DFT results

Compound & Space group & Case & Theory & Result \\
\hline
Zn & P63/mmc & cleavage on the (11-20) plane, cut between atomic planes 1.30 Å apart & DFT (r2SCAN) & traction at a rigid opening displacement of 0.15 Å 9.16 GPa; traction at a rigid opening displacement of 0.3 Å 14.0 GPa; traction at a rigid opening displacement of 0.45 Å 16.2 GPa; traction at a rigid opening displacement of 0.56 Å 16.6 GPa; traction at a rigid opening displacement of 0.6 Å 16.5 GPa; traction at a rigid opening displacement of 0.8 Å 15.4 GPa \\
Ru & #194 & cleavage along a (0001) plane doped with Mo at Ru sites, 3.95 Mo atoms/nm² (1 per 4 primitive surface cells), charge-neutral supercell, cleaved between atomic layers 2.13 Å apart & DFT (r2SCAN) & traction at a rigid opening displacement of 0.25 Å 32.3 GPa; traction at a rigid opening displacement of 0.45 Å 39.0 GPa; traction at a rigid opening displacement of 0.54 Å 39.6 GPa; traction at a rigid opening displacement of 0.65 Å 38.9 GPa; traction at a rigid opening displacement of 0.9 Å 34.5 GPa; traction at a rigid opening displacement of 1.4 Å 22.1 GPa \\